DFT results

Q: What does LAK give for hexagonal H6 In1 O6 Y1 (P6̄)?
A: The volume is 8.6 Å³ per atom.